| crystal | functional | remark | result |
|---|---|---|---|
| P63/mmc Mg(10-11) on I41/amd HfSiO4(100) | r²SCAN+rVV10 | - | d<sub>min</sub> (film–substrate) 1.95 Å; interfacial dipole 0.06 eV |
| ZrB<sub>2</sub>(0001)/Te<sub>2</sub>O<sub>5</sub>(001) interface | r²SCAN+rVV10 with HSE06 band edges | this method failed a lab check: a barrier's change between two metals on one substrate | Schottky barrier to the conduction band 1.16 eV; Schottky barrier to the valence band 2.18 eV |